{"compound": "Cs2PbV3F12", "space_group": "C2/m, #12", "method": "r2SCAN+U", "net spin moment [Bohr magnetons per atom]": 0.39}
{"compound": "Sr7Ca2", "space_group": "P-62m, #189", "method": "r²SCAN", "net spin moment [Bohr magnetons per atom]": 0.00}
{"compound": "ordered W0.25Mo0.75Fe2", "space_group": "R3m, #160", "method": "r²SCAN", "net spin moment [Bohr magnetons per atom]": 1.75}
{"compound": "Mg2MnAu8", "space_group": "C2/m, #12", "method": "r²SCAN", "net spin moment [Bohr magnetons per atom]": 0.41}
{"compound": "Sr5Al2Bi", "space_group": "I4/mcm, #140", "method": "r²SCAN", "net spin moment [Bohr magnetons per atom]": 0.28}
{"compound": "uranium digermanide (UGe2)", "space_group": "Cmmm, #65", "method": "r²SCAN", "net spin moment [Bohr magnetons per atom]": 0.00, "measured": "saturation moment per atom = 0.467 μB"}
{"compound": "MgFe2Br8", "space_group": "C2/m, #12", "method": "r2SCAN+U+rVV10", "net spin moment [Bohr magnetons per atom]": 0.00}
{"compound": "MnFeI4", "space_group": "P-42c, #112", "method": "r2SCAN+U+rVV10", "net spin moment [Bohr magnetons per atom]": 0.17}
{"compound": "Nb3Mn8Ir", "space_group": "P3m1", "method": "r²SCAN", "net spin moment [Bohr magnetons per atom]": 0.00}
{"compound": "Sc2MnB6", "space_group": "Pbam, #55", "method": "r²SCAN", "net spin moment [Bohr magnetons per atom]": 0.00}
{"compound": "AgV2Br6", "space_group": "P-31m, #162", "method": "r2SCAN+U+rVV10", "net spin moment [Bohr magnetons per atom]": 0.56}
{"compound": "MnV2S4", "space_group": "C2/m", "method": "r²SCAN", "net spin moment [Bohr magnetons per atom]": 0.14}
{"compound": "LiCu5F12", "space_group": "Cmmm", "method": "r²SCAN", "net spin moment [Bohr magnetons per atom]": 0.33}
{"compound": "Ba4NbAs4", "space_group": "P4_2/nmc, #137", "method": "r2SCAN+rVV10", "net spin moment [Bohr magnetons per atom]": 0.10}
{"compound": "TlCeCu2Cl8", "space_group": "Cmmm, #65", "method": "r2SCAN+U", "net spin moment [Bohr magnetons per atom]": 0.00}
{"compound": "Ti6Fe5Zn", "space_group": "Immm, #71", "method": "r²SCAN", "net spin moment [Bohr magnetons per atom]": 0.12}
{"compound": "CsCeMo2O8", "space_group": "P-3m1, #164", "method": "r2SCAN+U", "net spin moment [Bohr magnetons per atom]": 0.08}
{"compound": "MgHfCoRh", "space_group": "P4mm, #99", "method": "r²SCAN", "net spin moment [Bohr magnetons per atom]": 0.00}
{"compound": "MnZrNbO6", "space_group": "P4_2nm, #102", "method": "r2SCAN+U", "net spin moment [Bohr magnetons per atom]": 0.00}
{"compound": "MgNiFeO(PO4)2", "space_group": "Pnma", "method": "r2SCAN+U", "net spin moment [Bohr magnetons per atom]": 0.00}
{"compound": "Pb2MnTeO6", "space_group": "Fm-3m, #225", "method": "r2SCAN+U", "net spin moment [Bohr magnetons per atom]": 0.00}
{"compound": "TlNiPuS3", "space_group": "Cmcm, #63", "method": "r²SCAN", "net spin moment [Bohr magnetons per atom]": 0.50}
{"compound": "Ni2Rh9Ir", "space_group": "P4/mmm", "method": "r²SCAN", "net spin moment [Bohr magnetons per atom]": 0.00}
{"compound": "Ag3MoBr2Cl6", "space_group": "C2/m, #12", "method": "r2SCAN+U+rVV10", "net spin moment [Bohr magnetons per atom]": 0.09}
{"compound": "Ag2CoV2Se6", "space_group": "C2/m, #12", "method": "r²SCAN", "net spin moment [Bohr magnetons per atom]": 0.27}
{"compound": "ScCoSn", "space_group": "Pnma, #62", "method": "r²SCAN", "net spin moment [Bohr magnetons per atom]": 0.00}
{"compound": "americium(II) iodide (AmI2)", "space_group": "P2_1/c, #14", "method": "r2SCAN+rVV10", "net spin moment [Bohr magnetons per atom]": 2.33}
{"compound": "FeTiTaO6", "space_group": "P42nm", "method": "r2SCAN+U", "net spin moment [Bohr magnetons per atom]": 0.00}
{"compound": "Sc2Si", "space_group": "Pnma, #62", "method": "r²SCAN", "net spin moment [Bohr magnetons per atom]": 0.61}
{"compound": "TlCr2Br6", "space_group": "P-31m, #162", "method": "r2SCAN+U+rVV10", "net spin moment [Bohr magnetons per atom]": 0.78}
{"compound": "ordered K0.25Li0.75NiF3", "space_group": "Im-3, #204", "method": "r2SCAN+U", "net spin moment [Bohr magnetons per atom]": 0.00}
{"compound": "RbHgMnCl5", "space_group": "C2/c, #15", "method": "r2SCAN+U+rVV10", "net spin moment [Bohr magnetons per atom]": 0.00}